Simulation summary

HSE06 on r2SCAN geometries gives an In atom (bonded to 6 O; to 5 O without the defect; 2.56 Å from the defect) at interstitial H (charge -1; as a hydroxyl; nearest metals Ga at 2.5 Å, In at 2.6 Å, Zn at 2.8 Å, Zn at 2.9 Å and In at 3.1 Å) in InGaZnO4 with an amorphous structure (remark: such values missed their lab check, which had only other elements; a learned potential made the glass; it may ionize in a larger cell; metals trap two of the electrons, and in HSE06 such forms are almost never as stable as charge +1; the sign means little, as η is near 1) a quadrupole coupling constant C_Q of ¹¹⁵In of -74 MHz. DFT (r2SCAN) predicts that an In atom (bonded to 6 O at 2.09 to 2.31 Å) in In2O3 with an amorphous structure (defect-free, quenched sample 3) (remark: such values missed their lab check, which had only other elements; a learned potential made the glass) has a quadrupole coupling constant C_Q of ¹¹⁵In of 141 MHz and an EFG tensor asymmetry of 0.79. DFT (r2SCAN) gives an In atom (bonded to 6 O at 2.09 to 2.57 Å) in amorphous In-Ga-Zn oxide (In:Ga:Zn = 3:1:1) (defect-free, quenched sample 3) (remark: such values missed their lab check, which had only other elements; a learned potential made the glass) a quadrupole coupling constant C_Q of ¹¹⁵In of 99 MHz and an EFG tensor asymmetry of 0.84. r2SCAN with semicore states gives an In atom (bonded to 5 O at 2.05 to 2.23 Å) in amorphous In-Ga-Zn-O (In:Ga:Zn = 4:1:1) (defect-free, quenched sample 1) (remark: such values missed their lab check, which had only other elements; a learned potential made the glass; the sign means little, as η is near 1) a quadrupole coupling constant C_Q of ¹¹⁵In of 337 MHz.